Calculated properties

Calculations on TaNi4IrCuTe2 (C2/m) with r2SCAN yield a formation energy of -0.30 eV/atom. With r2SCAN, we obtain for LiNbN2 (Pnma) a magnetic moment of 0.00 μB/atom. Calculations on Na8Ba3SrMg4(PO4)8 (P-1) with r2SCAN yield a calculated band gap of 6.05 eV. Calculations on ordered Ba0.375Ca0.625Te (R-3m) with r²SCAN+rVV10 yield a magnetic moment of 0.00 μB/atom. Calculations on Ir3Sb2Te6 (R-3) with r2SCAN yield a volume of 25.1 Å³/atom. With r²SCAN+rVV10, we obtain for ScZrBi2 (P-6m2) a shear modulus of 38 GPa and a Young's modulus of 97 GPa. Calculations on Sc5Mg2Hf2Ga4B16 (P-6m2) with r2SCAN yield a volume of 11.4 Å³/atom. Calculations on SrCd2As2 (P-3m1) with r²SCAN+rVV10 yield a volume of 25.4 Å³/atom. Calculations on the (010) face of LiSr2Zn2GaN4 (Cm) with the study of adsorption in HSE06+D4 (starting from r²SCAN's structures) yield an adsorption energy of H by HSE06+D4 of -1.47 eV. With r2SCAN, we obtain for a dilute P impurity in TiTc2Si6 (Fmmm) a heat of solution of P of 0.05 eV, a heat of solution of P at saturation of 1.04 eV, a change of volume by one atom of P of -0.4 Å³ and an excess of the heat at saturation over that from the element of 0.99 eV. With r²SCAN+U, we obtain for Ni5Nb3O12 (R3) a shear modulus of 77 GPa and a Young's modulus of 204 GPa. Calculations on the (331) surface of Co2MnGe (Fm-3m) with r2SCAN yield a work function of 4.27 eV. With r2SCAN, we obtain for wolframite-type MgWO4 a density of 6.91 g/cm³, an energy above competing phases of -99 meV/atom and a cohesive energy of 6.15 eV/atom. Experiment gives MgWO4 (P2/c) a density of 6.89 g/cm³. Calculations on V2W2O11 (C2/m) with r2SCAN yield an electronic permittivity by r2SCAN of 5.64. Calculations on CaPtAs (I41md) with r2SCAN yield a density of 8.08 g/cm³, an energy above competing phases of -73 meV/atom, a cohesive energy of 4.70 eV/atom and a states at Fermi level of 0.30 per eV per atom. Calculations on Er3Zn4Si4 (P-3m1) with a learned potential, on slabs that it relaxed and DFT didn't yield a mean surface energy of the equilibrium shape, from slabs that a learned potential relaxed and DFT didn't of 1.17 J/m², a share of the equilibrium shape on its main form of face, from slabs that a learned potential relaxed and DFT didn't of 34 %, a flatness of the equilibrium shape, from slabs that a learned potential relaxed and DFT didn't of 1.58, an elongation of the equilibrium shape, from slabs that a learned potential relaxed and DFT didn't of 1 and a sphericity of the equilibrium shape, from slabs that a learned potential relaxed and DFT didn't of 0.90. With r2SCAN, we obtain for RbGdHfO4 (P-421m) (remark: the magnetic order is undecided) a magnetic moment of 0.00 μB/atom. Calculations on ZnAl7As8 (F-43m) with r2SCAN yield a formation energy of -0.54 eV/atom. With r2SCAN, we obtain for TlSc3Ta11C7S14 (R3) a density of 6.60 g/cm³, an energy above competing phases of 129 meV/atom, a cohesive energy of 6.56 eV/atom and a states at Fermi level of 0.29 per eV per atom. With r²SCAN+rVV10, we obtain for LiY2AgTe4 (P3m1) a formation energy of -1.28 eV/atom. Calculations on LaMoSbO6 (P21/m) (along: 3 0 1) with r2SCAN yield an ideal tensile strength of 1.2 GPa and a tensile strain at the peak stress of 8 %. Calculations on the (10-11) surface of Ta6MoN7 (P-62m) with r2SCAN yield a surface energy of 2.92 J/m2. Calculations on monoclinic GaTe (C2/m) with r²SCAN+rVV10 yield a binding energy of a hydrogen-like donor of 38.3 meV, an orbital radius of a hydrogen-like donor of 17.3 Å and a static permittivity that screens a point charge of 10.5. Calculations on Pt6Ga5Al (P-62m) with r2SCAN yield a density of 12.71 g/cm³, an energy above competing phases of 27 meV/atom, a cohesive energy of 5.07 eV/atom and a states at Fermi level of 0.21 per eV per atom.